Q: What does HSE06 + transition-state theory with a kT/h prefactor give for an O vacancy adjacent to the Si(001)/SiO₂ interface in model 2 (1.4 Å into the amorphous SiO2 from interface 1, total charge +1, reaction: Si-H-Si → Si-Si + H on a nearby anion) (remark: one path at one site in one model; not checked against measurements)?
A: The log10 of the ZPE-corrected forward rate constant in s⁻¹ at 125 °C is -11.6, the log10 of the ZPE-corrected forward rate constant in s⁻¹ at 400 °C is -1.3, the decadic logarithm of the ZPVE-corrected rate constant of the reverse reaction in s⁻¹ at 125 °C is -4.8 and the decadic logarithm of the ZPVE-corrected rate constant of the reverse reaction in s⁻¹ at 400 °C is 2.6.

Task: estimate the HISS + transition-state theory with a kT/h prefactor result for a trivalent silicon defect bonded to three carbon atoms near the interface of SiO₂ on the polar faces of 4H-SiC (0.8 Å into the 4H-SiC from interface 1, the Si face, (0001), of 4H-SiC against SiO2, total charge 0, reaction: Si-H + NH3 → Si-NH2 + H2) (remark: one path at one site in one model; the bonds that change differ from those named; more than one step, with one saddle converged; not checked against measurements).
Answer: log10 of the ZPE-corrected forward rate constant in s⁻¹ at 125 °C -11.0, log10 of the ZPE-corrected forward rate constant in s⁻¹ at 400 °C -1.0, decadic logarithm of the ZPVE-corrected rate constant of the reverse reaction in s⁻¹ at 125 °C -10.6 and decadic logarithm of the ZPVE-corrected rate constant of the reverse reaction in s⁻¹ at 400 °C -0.7